Co2NiGe2 (P4/mbm, #127), 10 GPa / LAK / density of states within about 0.2 eV of the Fermi energy: 0.637 states/eV per atom
NiCo4RhCu2 (P4/mmm, #123) / HSE06 / density of states within about 0.2 eV of the Fermi energy: 0.368 states/eV per atom / spin polarization near the Fermi level: -55.92 % / highest spin moment of any atom: 2.126 μB